First-principles data

formula; symmetry; case; functional; remark; result
orthorhombic CuGeO3; -; -; HSE03; not the ground state; maximum atom-resolved spin moment 0.750 μ_B
AlLa6Sb2; -; (10-10) thin film, about 7 Å thick (on the ordered crystal's own axes), with Nd for the outermost La; PBEsol; -; "average nearest-neighbor distance 3.146 angstrom; thickness between the outermost atoms 5.551 angstrom; distance from a substituent to the closest unsubstituted atom of the slab 3.146 angstrom"
Mg3BN3; P4/mmm, no. 123; point defect Hg_B, 1 in 8; OFR2; doubtful: it includes the strain energy of another functional's geometry; substitutional energy 4.5 eV
Ta2Mo5; R-3m; (0001) surface, 19.3 Å film; HSE06; -; E_vac − E_F 4.0 eV
Fe5Sn; P-3m1; (10-10) surface, 7.1 Å film; LDA; -; computed energy gap 0.0 eV
RhPdGa; I4mm; Au substituting for Pd, 1 in 9; PBEsol; -; near-Fermi-level density of states (DOS, window half-width ≈ 0.4 eV) 0.648 states/eV per atom
SnNi2As; Pmmn, no. 59; (001) surface, 13.0 Å film; r2SCAN; -; "average nearest-neighbor distance 2.412 angstrom; separation of the film's two opposite outermost atomic planes 11.83 angstrom; shortest interatomic distance 2.308 angstrom"
AgTaO3; P4/mbm; (100) surface, 5.5 Å film; GW (G0W0 from r²SCAN); -; computed energy gap 4.6 eV
MnCsCl3; R3m, no. 160; -; r2SCAN; -; maximum atom-resolved spin moment 4.504 μ_B
CaLa2P; -; (11-20) film, about 8 Å thick (on the ordered crystal's own axes); HSE06; -; computed energy gap 0.0 eV
W3GeSi5; I4mm; (110) surface, 9.1 Å film; PBEsol; -; E_vac − E_F 4.5 eV
ScRbCs2F6; Fm-3m, no. 225; (110) surface, 9.9 Å film; HISS+SOC; -; electron affinity 1.4 eV
NbHf2TiO8; Cmmm, no. 65; neutral point defect v_O (next to 2 Hf and 1 Nb), 24-atom cell; AM05; doubtful: the cell's symmetry or starting geometry may have kept it from a lower structure; maximum atom-resolved spin moment 0.639 μ_B
CoCrP2; Pmc21; (010) surface, 11.5 Å film; v2-sregTM; -; "near-Fermi-level density of states (DOS, window half-width ≈ 0.2 eV) 0.661 states/eV per atom; spin polarisation of the electronic states near the Fermi level -21.75 %; maximum atom-resolved spin moment 1.510 μ_B"
Sc4SiSe3; I4/mmm, no. 139; (100) surface, 5.4 Å film; r2SCAN; doubtful; near-Fermi-level density of states (DOS, window half-width ≈ 0.2 eV) 0.465 states/eV per atom
BiKSeTe; R3m, no. 160; (11-20) surface, 10.9 Å film; HSE06; -; computed energy gap 1.8 eV
MnUBa2O6; Fm-3m, no. 225; -; HSE06; doubtful; computed largest gap near E_F 1.805 eV
MoWS3Se; Imm2, no. 44; neutral point defect v_W, 24-atom cell; optB88-vdW; -; computed HOMO-LUMO gap 0.025 eV
In3ZrHf3; P63/m, no. 176; (0001) surface, 12.5 Å film; HSE06; -; computed energy gap 0.0 eV
AuRb2Cl; R-3m, no. 166; neutral point defect v_Cl, 28-atom cell, from the pure elements; PBEsol; -; defect formation enthalpy ΔH_f 4.0 eV
MoTi3C3N; Cm, no. 8; -; PBEsol+DMFT; -; computed energy gap 0.0 eV
Cd4S3Te; Cm, no. 8; point defect Br_Te, 1 in 4; HSE06; -; "computed largest gap near E_F 0.957 eV; computed HOMO-LUMO gap 0.000 eV"
TiNi3Al4; I4/mmm; (100) surface, 5.8 Å film; PBEsol+DMFT; -; "largest screened d-shell local moment in the paramagnetic phase 0.797 μ_B; maximum instantaneous local moment of a d shell 1.820 μ_B; effective mass enhancement 1.386"
GaNi2La; P63/mmc, no. 194; (10-10) surface, 3.6 Å film; HSE06; -; near-Fermi-level density of states (DOS, window half-width ≈ 0.2 eV) 0.607 states/eV per atom